crystal & symmetry & functional & density [g cm⁻³] & energy relative to competing phases [meV/atom] & cohesion energy [eV per atom] \\
\hline
BaYCuTe3 & Cmcm, #63 & DFT (r2SCAN) & 5.90 & -29 & 4.29 \\